We ran PBE+D3(BJ) on VMn$_{3}$O$_{8}$ (R$\bar{3}$m) ([11$\bar{2}$0] axis strained uniaxially by +0.75%) and found that its average strain perpendicular to the loading direction is -0.168 %.